formula & case & theory & remark & result \\
\hline
H-H bond scission in adsorbed H$_2$ to give 2 H* on Ir(111) precovered by 9.7 O nm⁻² & A = 1.03 nm² & harmonic transition-state theory on rev-vdW-DF2 & this method missed its lab check on clean surfaces' barriers; the layer rearranges into a higher form than its reference, and a lower one may exist; the barrier may be too high, as the path starts above the reactants' lowest state; a stray imaginary mode, so a lower structure may lie near; the search may have missed a lower arrangement of the layer; DFT didn't follow the whole path & log10 of the reverse rate coefficient in s⁻¹ per surface site at 300 °C, for unit coverages of the reacting species 11.4 \\
surface reaction SiH$_3$CH$_3$_ads → CH$_3$_ads + SiH$_3$_ads on CoSi$_2$(111), Si termination & - & harmonic transition-state theory on RPBE//rev-vdW-DF2 & - & log10 of the reverse rate coefficient in s⁻¹ per surface site at 300 °C, for unit coverages of the reacting species -7.8; reactive sticking coefficient at 300 °C (log10) -21.5 \\
conversion of Al(N(CH$_3$)$_2$)3 and Ta(CH$_3$)$_3$Cl$_2$ into Al(N(CH$_3$)$_2$)3Cl and Ta(CH$_3$)$_3$Cl (all adsorbed) on the aluminum-terminated (110) face of Al$_3$Ta & - & harmonic transition-state theory on RPBE//rev-vdW-DF2 & - & log10 of the reverse rate coefficient in s⁻¹ per surface site at 300 °C, for unit coverages of the reacting species -4.6 \\
CH$_3$C* → CH$_3$* + C* on Co/Si-terminated CoSi(100) & - & harmonic transition-state theory on rev-vdW-DF2 & this method missed its lab check on barriers; the surface itself rearranges & log10 of the reverse rate coefficient in s⁻¹ per surface site at 300 °C, for unit coverages of the reacting species 3.0 \\
Cl dissociation step SiCl$_3$OC(CH$_3$)(CHC(CH$_3$)(O))(ad) → SiCl$_2$OC(CH$_3$)(CHC(CH$_3$)(O))(ad) + Cl(ad) on the Si-terminated RhSi(011) slab (MnP-type bulk cell with b < a < c) & - & harmonic transition-state theory on r2SCAN+rVV10//rev-vdW-DF2 & the same calculation in rev-vdW-DF2 missed its lab check on barriers & log10 of the reverse rate coefficient in s⁻¹ per surface site at 300 °C, for unit coverages of the reacting species -7.9; reactive sticking coefficient at 300 °C (log10) 0.0 \\
the reaction Al(C2H5)3* + TiF4* → Al(C2H5)3F* + TiF3* on Al-terminated Al3Ti(110) & - & harmonic transition-state theory on optB88-vdW//rev-vdW-DF2 & the same calculation in rev-vdW-DF2 missed its lab check on barriers; only an estimate, as no saddle converged; a reactant or product has no intact minimum & log10 of the reverse rate coefficient in s⁻¹ per surface site at 300 °C, for unit coverages of the reacting species 7.2 \\
scission of chemisorbed Nb(CH$_3$) into adsorbed Nb and adsorbed CH$_3$ on Si-terminated NbSi$_2$(10$\bar{1}$2) & - & harmonic transition-state theory on r2SCAN+rVV10//rev-vdW-DF2 & the same calculation in rev-vdW-DF2 missed its lab check on barriers; the surface itself rearranges; the saddle has no imaginary mode on a rigid slab; an earlier saddle may be higher; the saddle is mainly another motion than the bond's breaking & log10 of the reverse rate coefficient in s⁻¹ per surface site at 300 °C, for unit coverages of the reacting species 4.6 \\
SiClF$_3$_ads → SiClF$_2$_ads + F_ads on silicon-terminated Mo$_3$Si(110) & - & harmonic transition-state theory on RPBE//rev-vdW-DF2 & - & log10 of the reverse rate coefficient in s⁻¹ per surface site at 300 °C, for unit coverages of the reacting species -0.8; reactive sticking coefficient at 300 °C (log10) -14.7 \\